DFT results

Calculations on AgAu4CuSn6 (space group R3, #146) with LAK (remark: doubtful: it includes the strain energy of another functional's geometry) yield an energy of mixing ΔE_mix (reference states: Au5CuSn6 and Ag5CuSn6, both in space group R-3) of -1.177 meV per atom.

Calculations on Ag3Au2CuSn6 (space group R-3, #148) with DFT-PBEsol (remark: doubtful: the cell and its end members may not have kept one structure) yield an energy of mixing ΔE_mix (reference states: Au5CuSn6 and Ag5CuSn6, both in space group R-3) of -15.19 meV per atom.